First-principles data

formula & symmetry & system & theory & remark & surface energy [J/m2] \\
\hline
monoclinic Pb5SSe3Te(010) & Cm & 8.7-Å-thick slab & r2SCAN & - & 0.3 \\
cubic In2Ni6C(111) & Fm-3m & 17.3-Å-thick slab & HISS & doubtful: it includes the strain energy of another functional's geometry & 1.6 \\
monoclinic Pb6Se5Te(010) & C2/m & 6.5-Å-thick slab & PET-OMat-S (machine-learned potential) & - & 0.5 \\
monoclinic In2Te(001) & C2/m & 6.2-Å-thick slab & optPBE-vdW & doubtful: it includes the strain energy of another functional's geometry & 0.2 \\